Computed values

Calculations on an O atom (bonded to 1 Ga and 3 Zn; 2.72 Å from the defect) at an O vacancy holding one H (charge +1; as H on metal; the missing O was bonded to 1 Ga and 3 Zn; nearest metals Ga at 1.8 Å, Zn at 1.9 Å, Zn at 2.9 Å, Zn at 3.1 Å and Ga at 3.3 Å) in a-InGaZnO4 model prepared by cooling at 3 K/ps with DFT (r2SCAN) (remark: not checked against measurements; a learned potential made the glass; includes a lasting rearrangement of the glass; without the cell's charged background, about 0.2 eV higher per unit of positive charge; with the core hole its sign may differ) yield an O 1s XPS binding energy shift (initial-state approximation) referenced to the mean of all O sites in the defect-free film of 0.13 eV and a change in the atom's initial-state O 1s binding energy on introducing the defect of 0.01 eV. With DFT (r2SCAN), we obtain for an O atom (bonded to 3 In; 3.96 Å from the defect) at an O vacancy (charge +2; the missing O was bonded to 2 In and 1 Zn; nearest metals In at 1.9 Å, Zn at 2.0 Å, In at 2.2 Å, In at 3.0 Å and In at 3.2 Å) in amorphous oxide of In and Zn in the atomic ratio 5:1 (remark: not checked against measurements; a learned potential made the glass; the structure isn't a minimum in HSE06; without the cell's charged background, about 0.2 eV higher per unit of positive charge; with the core hole its sign may differ) an O 1s XPS binding energy shift (initial-state approximation) referenced to the mean of all O sites in the defect-free film of -0.17 eV and a change in the atom's initial-state O 1s binding energy on introducing the defect of -0.09 eV.